First-principles data

GGA-PBE predicts that 4H-carborundum has a calculated smallest direct gap of 3.340 eV. As measured, SiC (3C, F-43m) has a smallest direct gap of 6.0 eV (298 K). PBE+D3(BJ) predicts that Bi3Te2Se (P3m1) (+0.5% biaxial strain in the (0001) plane) has a lattice constant a of 4.383 Å, a lattice constant c of 23.20 Å, a density of 8.270 g/cm³, a mean distance to the nearest neighbour of 3.041 Å, a shortest distance from Se to its first shell of neighbours of 2.916 Å and a longest distance from Se to its first shell of neighbours of 2.932 Å. PET-MAD-S 1.6 (machine-learned potential) predicts that Sr2ZrTiO6 (I4/m) (under uniaxial strain of +1% in the [001] direction) has an energy relative to the unstrained cell of 1.005 meV/atom and a uniaxial stress, positive in tension of 2.523 GPa. GGA-PBE gives Zr2CSi (R-3m) a volume of 16.2 Å³/atom.